DFT results

We ran SevenNet-l3i5 (machine-learned potential) on the Mo-Ir-Co-Ni compound MoIrCoNi (Pmmm, no. 47) and found that its lowest optical phonon at the zone centre (negative if imaginary) is 56.66 cm⁻¹.

When CdZnSSe (P3m1, no. 156) ((11-20) in-plane biaxial strain of +1.5%) is calculated with r2SCAN, the lattice constant a is 4.092 Å, the lattice constant c is 13.68 Å, the density is 4.910 g/cm³, the mean distance to the nearest neighbour is 2.455 Å, the shortest distance from Cd to its first shell of neighbours is 2.536 Å and the longest distance from Cd to its first shell of neighbours is 2.661 Å.

When B3 ZnO is calculated with PBE+D3(BJ), the computed smallest direct gap is 0.688 eV. Experimentally, ZnO (F-43m) has a band gap of 3.27 eV (zinc blende).

When the Co-Ag-Cu compound CoAgCu3 (I4mm, no. 107) ((001) in-plane biaxial strain of +1.6%) is calculated with PET-OMat-S (machine-learned potential), the volume is 13 Å³/atom.